Calculated properties

At the r2SCAN meta-GGA level, Al2GeS4 [Cccm] shows a ⟨V$_{Bader}$⟩(Al) of 5.1 Å³, a ⟨V$_{Bader}$⟩(Ge) of 19.0 Å³ and a ⟨V$_{Bader}$⟩(S) of 29.1 Å³. According to r2SCAN meta-GGA, the calcium indium oxide Ca$_{4}$InO$_{5}$ [I4/m, tetragonal] has a ⟨V$_{Bader}$⟩(Ca) of 11.6 Å³, a ⟨V$_{Bader}$⟩(In) of 17.5 Å³ and a ⟨V$_{Bader}$⟩(O) of 15.3 Å³. At the r2SCAN meta-GGA level, HfAl2Si [Cmcm] shows a ⟨V$_{Bader}$⟩(Hf) of 15.7 Å³, a ⟨V$_{Bader}$⟩(Al) of 11.6 Å³ and a ⟨V$_{Bader}$⟩(Si) of 26.4 Å³. At the r²SCAN+rVV10 level, the manganese telluride Mn$_{3}$Te$_{8}$ [R$\bar{3}$, rhombohedral] shows a ⟨V$_{Bader}$⟩(Mn) of 13.7 Å³ and a ⟨V$_{Bader}$⟩(Te) of 33.8 Å³. According to r2SCAN meta-GGA, PdSbO4 [P2/c] has a ⟨V$_{Bader}$⟩(Pd) of 12.2 Å³, a ⟨V$_{Bader}$⟩(Sb) of 9.3 Å³ and a ⟨V$_{Bader}$⟩(O) of 11.9 Å³. According to r²SCAN+rVV10, Y4Te2SeS [P2/m] has a ⟨V$_{Bader}$⟩(Y) of 16.5 Å³, a ⟨V$_{Bader}$⟩(Te) of 39.5 Å³, a ⟨V$_{Bader}$⟩(Se) of 31.2 Å³ and a ⟨V$_{Bader}$⟩(S) of 28.1 Å³. At the r²SCAN+rVV10 level, ZrBaSe$_{2}$S [P4/mmm, tetragonal] shows a ⟨V$_{Bader}$⟩(Ba) of 29.0 Å³, a ⟨V$_{Bader}$⟩(Zr) of 12.5 Å³, a ⟨V$_{Bader}$⟩(Se) of 33.3 Å³ and a ⟨V$_{Bader}$⟩(S) of 29.6 Å³. According to r2SCAN meta-GGA, Sc6Ru5Si [Cmmm] has a ⟨V$_{Bader}$⟩(Sc) of 10.1 Å³, a ⟨V$_{Bader}$⟩(Ru) of 22.9 Å³ and a ⟨V$_{Bader}$⟩(Si) of 22.5 Å³. At the r²SCAN+U+rVV10 level, the thallium manganese chloride Tl$_{5}$MnCl$_{8}$ [Cmmm, orthorhombic] shows a ⟨V$_{Bader}$⟩(Tl) of 32.5 Å³, a ⟨V$_{Bader}$⟩(Mn) of 9.7 Å³ and a ⟨V$_{Bader}$⟩(Cl) of 31.2 Å³. According to r²SCAN+rVV10, KTlAgCl3 [P21/m] has a ⟨V$_{Bader}$⟩(K) of 20.8 Å³, a ⟨V$_{Bader}$⟩(Tl) of 30.0 Å³, a ⟨V$_{Bader}$⟩(Ag) of 20.2 Å³ and a ⟨V$_{Bader}$⟩(Cl) of 31.9 Å³. At the r²SCAN+rVV10 level, HgTl$_{2}$GeCl$_{6}$ [P$\bar{1}$, triclinic] shows a ⟨V$_{Bader}$⟩(Tl) of 32.4 Å³, a ⟨V$_{Bader}$⟩(Hg) of 19.3 Å³, a ⟨V$_{Bader}$⟩(Ge) of 15.2 Å³ and a ⟨V$_{Bader}$⟩(Cl) of 28.9 Å³. At the r²SCAN+rVV10 level, the manganese chromium sulfide MnCrS$_{4}$ [P2/m, monoclinic] shows a ⟨V$_{Bader}$⟩(Mn) of 9.0 Å³, a ⟨V$_{Bader}$⟩(Cr) of 9.1 Å³ and a ⟨V$_{Bader}$⟩(S) of 21.7 Å³.